First-principles data

Crystal, Space group, Method, Relative energy of the rutile form [meV per atom]
cubic NiSn2, Fm-3m, DFT (r2SCAN), 75
fluorite-type scandium dihydride, Fm-3m, DFT (r2SCAN), 264